hexagonal BRu (space group P6̄m2)
functional: r²SCAN
average volume per atom: 10.1 A^3/atom

monoclinic AlCu₂O₄Sc (space group C2/m)
functional: HSE
calculated smallest direct gap: 3.48 eV
theoretical density: 4.80 g/cm^3
decomposition energy ΔEd (compound minus competing phases): 54 meV per atom

CsPt2Ag (space group R-3m)
functional: r²SCAN
calculated bandgap: 0.00 eV

(110)-oriented cubic CaIrTh surface (space group F4̄3m)
functional: r2SCAN+rVV10
work function φ: 3.07 eV

orthorhombic BaH₃Na (space group Pnma), element: H, temperature: 600, vacancies: 2
functional: PET-MAD corrected by r2SCAN, by classical dynamics
remark: the mean slope of a curved Arrhenius plot
activation energy of hydrogen self-diffusion with 2% vacancies on the hydrogen sublattice from molecular dynamics with a DFT-corrected interatomic potential: 0.28 eV

tetragonal BaLi₂Se₄Si (space group I4̄2m)
functional: an optimally tuned hybrid (PBE-based)
short-range HFX fraction αSR (tuned): 37.9 %
Wannier function spread (tuning orbital): 2.53 Å²

(110)-oriented cubic ORa₃Sb surface (space group Pm3̄m)
functional: r2SCAN+rVV10
work function φ: 2.66 eV

orthorhombic Cl₈IrPt (space group C222), non-spin-polarized
functional: r2SCAN+rVV10
calculated smallest direct gap: 1.43 eV

Al2O3: α-Al2O3 with 2 N added and 1 O removed, in charge state −2, structure 80a008
functional: PBEsol
energy relative to the starting structure: -1.97 eV

CuTaRe2S4 (space group P-1)
functional: r²SCAN
theoretical density: 9.00 g/cm^3
decomposition energy ΔEd (compound minus competing phases): 65 meV per atom
atomization energy per atom: 5.51 eV atom⁻¹

GaSe:Zn (N_Zn = 10^16.9 cm⁻³, T_growth = 900 °C, anion share = 1)
functional: r2SCAN
log10 of the hole concentration in cm⁻³: 16.53
log10 of the solubility limit in cm⁻³: 18.46
supersaturation in energy terms: -0.496 eV

trigonal Ag₂Cl₆Hf (space group P3̄1m)
functional: GGA-PBEsol
net spin moment: 0.00 μB/atom

cubic CaPt (space group Pm3̄m)
functional: r²SCAN
theoretical density: 9.39 g/cm^3
decomposition energy ΔEd (compound minus competing phases): 50 meV per atom
atomization energy per atom: 4.80 eV atom⁻¹
DOS(EF): 0.24 per eV per atom

monoclinic CoLaO₃ (space group P2₁/m)
functional: r2SCAN+U
theoretical density: 6.38 g/cm^3
decomposition energy ΔEd (compound minus competing phases): 43 meV per atom
lab value: CoLaO3 (perovskite, R-3c): density = 7.3 g/cm³ (from unit-cell volume)

hexagonal AuLa₃Mg₃Ni₂ (space group P6̄2m)
functional: a learned potential, on a structure that the potential relaxed and DFT didn't
V_MLIP (MLIP-relaxed geometry, not DFT-relaxed): 22.90 A^3/atom
MLFF formation energy E_form of the MLFF-optimised structure without DFT re-optimisation: -0.380 eV atom⁻¹
ΔE_MLIP vs. competing phases (MLIP-relaxed, not DFT-relaxed): 1 meV per atom

monoclinic AlGaS₃ (space group C2/m)
functional: HSE
calculated bandgap: 2.64 eV